Calculated properties

- Zr at the Σ13 (431) symmetric tilt grain boundary about [-111] in fcc Cu, substituting for Cu 3.1 Å from the boundary plane, one solute atom per 0.98 nm²: r²SCAN (remark: this method missed its lab check) segregation energy from a substitutional site in bulk Cu (negative if bound) -0.78 eV